Calculated properties

## Gd3Pd5RhIn3 [Imm2]
r2SCAN meta-GGA results
total magnetic moment per atom: 1.8 μB/atom

## GaFe3 [Immm, no. 71], -1% axial strain in the [010] direction
PBEsol+SOC results
total magnetic moment per atom: 1.7 μB/atom